* wurtzite GaN [P6_3mc], complex formed by Ga-site B and N-site As, charge +1, spin 1/2, about Cs symmetry, nucleus: B with 3 N at 1.57 Å and 1 As at 2.22 Å, part of the defect, 2.22 Å from the atom with the most spin: DD-PBE0 on HSE06 geometries isotropic ¹¹B hyperfine coupling a -15.8 MHz, axial ¹¹B hyperfine coupling b (A∥ = a + 2b) 5.15 MHz, quadrupole coupling eQVzz/h of ¹¹B 2.34 MHz, net spin on the atom (in its Voronoi cell) 0.073 electrons
* amorphous SiO2 with a surface OH density of 4.1 nm⁻², band of the Si-O stretch of OH bonded to Si (the 2nd highest in wavenumber of 3 such; one mode per cell) at the reacting site after the step O-SiHCl2* + H2O → O-SiHCl(OH)* + HCl (earlier: SiHCl3 binds at O-H and loses Cl as HCl), 1.5 nm² per periodic cell: r2SCAN+rVV10 (remark: one small patch, and a learned potential made the glass; the product may have lower forms) share of the named motion in the band 77 %